Simulation summary

Calculations on SrCu2O2 (space group I41/amd) (uniaxial strain ε = -2% along [001]) with r2SCAN yield a strain averaged over the two transverse directions of 1.075 %.

With r2SCAN, we obtain for Ni5SiAs (space group P4/mmm) (uniaxial strain ε = +1% along [001]) a strain averaged over the two transverse directions of -0.430 %.

With r2SCAN+rVV10, we obtain for GeBi2Te4 (space group R-3m) (uniaxial strain ε = +1.5% along [1-100]) a strain averaged over the two transverse directions of -0.448 %.

With r2SCAN, we obtain for Al3PSb2 (space group P3m1) (+0.8% uniaxial strain along [0001]) a strain averaged over the two transverse directions of -0.168 %.

With r2SCAN, we obtain for CoNi3Ga4Ge4 (space group I-42m) (uniaxial strain ε = -2.4% along [110]) a strain averaged over the two transverse directions of 0.619 %.

Calculations on ZrTiSnS6 (space group P3m1) (+2% uniaxial strain along [11-20]) with r2SCAN+D3(BJ) yield a strain averaged over the two transverse directions of -0.399 %.

Calculations on HfSn3S3Se5 (space group P3m1) (uniaxial strain ε = +1% along [11-20]) with r2SCAN+D3(BJ) yield a strain averaged over the two transverse directions of -0.258 %.

With r2SCAN+D3(BJ), we obtain for ordered Zr0.5Ti0.5SeTe (space group P3m1) (uniaxial strain ε = -1% along [11-20]) a strain averaged over the two transverse directions of 0.232 %.

Calculations on NaLuO2 (space group P63/mmc) (uniaxial strain ε = +1% along [1-100]) with r2SCAN yield a strain averaged over the two transverse directions of -0.175 %.